Computed values

1. Ti3Ag2 [I4/mmm]: r2SCAN computed VBM–CBM gap 0.0 eV
2. DyAl(BO3)2 [C2]: r2SCAN+rVV10 E_f -3.1 eV atom⁻¹
3. AlSbTe [Pm]: r2SCANh E_f -0.4 eV atom⁻¹
4. LaNi8 [R3m]: r2SCAN E_f -0.1 eV atom⁻¹
5. LaRhSi [P2_13]: r2SCAN+rVV10 volume 22 Å³/atom
6. LiB2O3 [P-1]: r2SCAN volume 10 Å³/atom
7. LiBF4 [I4_1/amd]: HSE06 E_f -3.1 eV atom⁻¹; vs measured: LiBF4 (P3121): formation enthalpy -3.1756 eV/atom (298 K)
8. V6O5F2 [R-3m]: r2SCAN+U+rVV10 maximum local moment m_max 2.19 Bohr magnetons, magnetisation μ0M 0.00 T